First-principles data

hybrid DFT (HSE06) predicts that the (010) Sc4FeBi surface (space group C2/c) (film thickness 12.4 Å) has a calculated band gap of 0.00 eV.

DFT (r2SCAN) gives a neutral La vacancy defect (VLa) in LaPtSi2 (space group Cmcm) (pure-element reservoirs, 32-atom supercell) a defect formation energy of 5.02 eV.